First-principles data

formula, system, method, result
transition state of the gas-phase abstraction Co(Me-amd)2 + OH → Co(CH3NC(CH2)NCH3)(Me-amd) + H2O, "quintet path; Me-amd: N,N'-dimethylacetamidinate", ωB97X-D3(BJ), absolute value of the imaginary frequency 1015 1/cm; Co–O bond length (additional bond between the reactants) 2.01 angstrom; Mayer bond order of the extra cobalt–oxygen bond connecting the two reactant fragments 0.48; Hirshfeld fragment charge (first reactant) 0.13 e; total spin population on the atoms of the first reactant 3.91
gas-phase protonolysis TS for IrF6 + (CH3)2NNH2 → Ir(CH3N(CH3)NH)F5 + HF, quartet path, ωB97X-D3(BJ), absolute value of the imaginary frequency 236 1/cm; Hirshfeld fragment charge (first reactant) -0.47 e; total spin population on the atoms of the first reactant 2.10
gas-phase TS for protolytic formation of SiFI3 from SiF2I2 and HI with release of HF, along the singlet reaction coordinate, ωB97X-D3(BJ), absolute value of the imaginary frequency 250 1/cm; Hirshfeld fragment charge (first reactant) -0.02 e
the transition state of the gas-phase protolysis SiH2FI + HF → SiH2F2 + HI, singlet path, ωB97X-D3(BJ), absolute value of the imaginary frequency 201 1/cm; Hirshfeld fragment charge (first reactant) -0.11 e
transition state of the gas-phase addition MoO2(acac)2 + N2H4 → MoO(NH2NH)(acac)2(OH), singlet path; acac: acetylacetonate, ωB97X-D3(BJ), absolute value of the imaginary frequency 1398 1/cm; Hirshfeld fragment charge (first reactant) -0.04 e
gas-phase TS for protolytic formation of RuCl2F2 from RuCl3F and HF with release of HCl, quintet path, ωB97X-D3(BJ), absolute value of the imaginary frequency 698 1/cm; Hirshfeld fragment charge (first reactant) 0.07 e; total spin population on the atoms of the first reactant 3.94
transition state of the gas-phase protolysis SiH(N(CH3)2)3 + CH3SH → SiH(N(CH3)2)2(SCH3) + HN(CH3)2, along the singlet reaction coordinate, ωB97X-D3(BJ), absolute value of the imaginary frequency 100 1/cm; Hirshfeld fragment charge (first reactant) 0.35 e
"second transition state in the aqueous cleavage of the Zn-O bond of Zn(OH)(H2O)2-OIn(OH)2(H2O) (a cluster model of an oxide of In, Ga, Zn or Sn, such as IGZO or ITO) by oxalic acid", "3 further explicit waters, etchant at 1 mol/L, a path on which the metal first binds the new group; at this point: Zn-O forms", B3LYP-D4/C-PCM, absolute value of the imaginary frequency 61 1/cm; zinc–oxygen separation along the forming bond 2.665 angstrom
gas-phase TS for protolytic formation of GaH3 from GaH2F and H2 with release of HF, along the singlet reaction coordinate, ωB97X-D3(BJ), absolute value of the imaginary frequency 1033 1/cm; Ga–H bond length (additional bond between the reactants) 1.85 angstrom; Mayer bond order of the extra gallium–hydrogen bond connecting the two reactant fragments 0.18; Hirshfeld fragment charge (first reactant) -0.02 e
the transition state of the gas-phase abstraction Al(CH3)2Cl + Br → Al(CH2)(CH3)Cl + HBr, doublet path, ωB97X-D3(BJ), absolute value of the imaginary frequency 218 1/cm; Al–Br bond length (additional bond between the reactants) 2.81 angstrom; Mayer bond order of the extra aluminum–bromine bond connecting the two reactant fragments 0.30; Hirshfeld fragment charge (first reactant) -0.03 e; total spin population on the atoms of the first reactant 0.89
the transition state of the gas-phase addition W((CH3)3CN)2(N(CH3)2)2 + CH3OH → W((CH3)3CNH)((CH3)3CN)(N(CH3)2)2(CH3O), singlet path, ωB97X-D3(BJ), absolute value of the imaginary frequency 1267 1/cm; Hirshfeld fragment charge (first reactant) 0.12 e
transition state for the gas-phase ligand-exchange reaction MoO2F2 + BCl3 → MoO2ClF + BCl2F, along the singlet reaction coordinate, ωB97X-D3(BJ), absolute value of the imaginary frequency 187 1/cm; Hirshfeld fragment charge (first reactant) 0.03 e